At the PET-OMat-S (machine-learned potential) level, AlGa$_{2}$Sb$_{3}$ (space group P3m1) shows a shear modulus (Hill average) of 29.02 GPa, a Young's modulus (Hill average) of 72.17 GPa, an elastic constant C11 of 90.43 GPa, an elastic constant C12 of 27.77 GPa, an elastic constant C13 of 22.31 GPa and an elastic constant C33 of 96.19 GPa.
At the r2SCAN+rVV10 level, ordered Ga$_{0.5}$Al$_{0.5}$Bi (space group P$\bar{4}$m2) (remark: doubtful) shows a shear modulus (Hill average) of 20.87 GPa, a Young's modulus (Hill average) of 54.32 GPa, an elastic constant C11 of 78.02 GPa, an elastic constant C12 of 22.59 GPa, an elastic constant C13 of 35.93 GPa and an elastic constant C33 of 65.49 GPa.